We ran rMS-RPBEl on Fr$_{2}$GeCl$_{4}$ (I4/mmm, #139) and found that its heat of formation is -1.41 eV/atom.

When ordered In$_{0.25}$Ga$_{0.75}$P$_{0.75}$As$_{0.25}$ (Amm2, #38) (-0.5% uniaxial strain along [001]) is calculated with HSE06, the cell volume per atom is 22.3 Å³ per atom.

When Ni$_{6}$YP$_{4}$ (P-6m2, #187) is calculated with r2SCAN-L (remark: doubtful: it includes the strain energy of another functional's geometry), the heat of formation is -0.66 eV/atom.

When Bi$_{3}$Al$_{3}$Cd$_{2}$ZnSe$_{3}$ (Cm, #8) is calculated with PBEsol, the lowest zone-center optical phonon frequency (negative if imaginary) is 35.16 1/cm.

When IrMo$_{2}$Si$_{3}$ (P4/mmm, #123) (+3% biaxial strain in the (110) plane, other dimensions held) is calculated with PET-OMat-S (machine-learned potential), the lowest zone-center optical phonon frequency (negative if imaginary) is -52.41 1/cm.

We ran SCAN on V$_{2}$WTiGe$_{2}$ (P4mm, #99) and found that its cell volume per atom is 14.4 Å³ per atom.

We ran PBEsol on ordered Mg$_{0.5}$CdZn$_{0.5}$SO (Pm, #6) and found that its reciprocal of the direction-averaged inverse hole effective mass is 0.443 m0, its Hill shear modulus is 19.91 GPa, its E$_{Hill}$ is 55.41 GPa, its Γ-point frequency of the computational cell's topmost phonon branch is 552.0 1/cm, its mixing energy relative to MgCd$_{2}$ZnO$_{4}$ and MgCd$_{2}$ZnS$_{4}$ in the Pm structure is 3.453 meV/atom and its Voigt-Reuss-Hill Poisson ratio ν$_{VRH}$ is 0.391.

When Mg2SrS3 (P-3m1) is calculated with PBEsol, the cell volume per atom is 20.2 Å³ per atom.

We ran MACE-MPA-0 (machine-learned potential) on Cr3Si-type SnMo$_{3}$ and found that its cell volume per atom is 16.6 Å³ per atom.

We ran evGW@r2SCAN on BaNa$_{4}$Sb$_{2}$ (R-3m, #166) (on the lattice of Na4BaAs2) and found that its calculated smallest direct gap is 2.244 eV.

We ran PBEsol on In$_{3}$Ti$_{2}$La (P4/mmm, #123) and found that its net magnetic moment μ is 0.09 μB per atom.

We ran BEEF-vdW on SeAsPO$_{6}$F$_{2}$ (P3, #143) and found that its calculated bandgap energy is 2.73 eV.